Simulation summary

We ran ωB97M-V/SMD//B3LYP-D4 on the first transition state in the aqueous cleavage of the Si-H bond of Si(GeH3)(OH)2-H (a cluster model of SiGe) by HF2⁻ (3 further explicit waters, etchant at 1 mol/L, associative path; at this point: Si-F forms and 2 H transfers) and found that its Si-H Wiberg bond order (bond to the leaving group) is 0.87, its intrinsic atomic orbital charge on the central Si is 1.27 e, its intrinsic atomic orbital charge on the leaving H is -0.20 e and its Si-F Wiberg bond order (forming bond) is 0.19.
When the gas-phase dissociative electron attachment e⁻ + TaCl4(dmae) → TaCl3(dmae)⁻ + Cl (dmae: 2-dimethylaminoethoxo) is calculated with r2SCAN-D4//ωB97X-D3(BJ) (remark: not checked against measurements), the thermochemical threshold energy at 0 K is 3.22 eV.
We ran HSE06 (partly with r2SCAN force constants) + T-matrix and Boltzmann transport on the P_Ga defect in GaAs (net charge +1, 1 unpaired e⁻, 1E20 defects/cc, free-carrier scattering omitted) (remark: the same calculation in r2SCAN missed its lab check on dopants that give free carriers; the defect's scattering is probably a little low; leaves out scattering by the defect's spin or reorientation; from a small supercell, whose images affect the defect strongly) and found that its lattice thermal conductivity at 300 K (free paths limited by boundaries to 20 nm) is 5.29 W/(m K), its lattice thermal conductivity at 300 K (free paths limited by boundaries to 100 nm) is 9.15 W/(m K) and its lattice thermal conductivity at 300 K (free paths limited by boundaries to 1000 nm) is 12.8 W/(m K).
When the wet-etch step in which aqueous OH⁻ breaks the Si-Ge bond of the SiGe cluster model SiH(GeH₃)(OH)-GeH₃ (microsolvated by 3 extra waters, 1 mol/L etchant, associative route) is calculated with ωB97M-V/SMD//B3LYP-D4 (remark: this method missed its lab check), the Gibbs energy of the reactant complex relative to the separated reactants (25 °C) is -14.5 kJ/mol, the Gibbs energy of the first transition state relative to the separated reactants (Si-O forms and H transfer, 25 °C) is 37.3 kJ/mol, the Gibbs energy of the first intermediate relative to the separated reactants (adduct, 25 °C) is 0.3 kJ/mol, the Gibbs energy of the second transition state relative to the separated reactants (Si-Ge breaks, 25 °C) is 5.8 kJ/mol, the Gibbs energy of the second intermediate relative to the separated reactants (with the bond broken and a new group on the center, 25 °C) is -31.1 kJ/mol and the Gibbs energy of the third transition state relative to the separated reactants (H transfer, 25 °C) is -14.3 kJ/mol.
We ran ωB97M-V/SMD//B3LYP-D4 on the aqueous cleavage of the Si-O bond of Si(OH)2-O in the ring Si(OH)2O(Si(OH)2O) (a cluster model of strained SiO2) by HF (microsolvated by 3 extra waters, 1 mol/L etchant, associative route) (remark: this method missed its lab check) and found that its gas-phase electronic part of the Gibbs energy barrier at 25 °C is -29.3 kJ/mol, its continuum solvation part of the Gibbs energy barrier at 25 °C is -6.4 kJ/mol, its zero-point part of the Gibbs energy barrier at 25 °C is 6.7 kJ/mol, its thermal enthalpy part of the Gibbs energy barrier at 25 °C is -2.6 kJ/mol and its entropic (-TΔS) part of the Gibbs energy barrier at 25 °C is 56.7 kJ/mol.
We ran LC-ωPBE-D3(BJ)/SMD//B3LYP-D4 on the aqueous Ge–Sn oxidation reaction between H₂O₂ and the GeF₃–SnH₃ molecular cluster model of GeSn (3 extra explicit H2O, [etchant] = 1 M, multistep oxidation pathway) (remark: this method missed its lab check; the vibrations don't confirm a saddle) and found that its Gibbs energy of the first transition state relative to the separated reactants (Sn-O forms, 25 °C) is 42.7 kJ/mol.
When an ordered monolayer of the phosphonic acid C2H7O3P (R-PO(OH)2 → RPO3H* + ½ H2, R = ethyl) on clean TiN(100) is calculated with rev-vdW-DF2 (remark: not checked against measurements; a small difference, which magnifies errors), the reaction energy per added molecule (on going from 3.20 to 3.74 per nm², negative if favourable) is -2.7 eV and the reaction energy per added molecule (on going from 3.74 to 4.48 per nm², negative if favourable) is -3.3 eV.
We ran B2GP-PLYP-D3(BJ)//ωB97X-D3(BJ) on the gas-phase dissociative electron attachment e⁻ + Rh(SiH3)(CO)2 → Rh(CO)2⁻ + SiH3 (remark: not checked against measurements) and found that its thermochemical threshold energy at 0 K is 0.51 eV.